## F added to a threefold-coordinated C atom (bonded to three Si) near the interface of SiO2 with the polar surfaces of 4H-SiC (model 2), 1.0 Å deep in 4H-SiC, interface 2, C-face (000-1) 4H-SiC/SiO2
HISS results
remark: one site in one model; shallow levels aren't counted; a lower structure may be missing
energetically favored charge state across the whole 4H-SiC bandgap: 0.00 e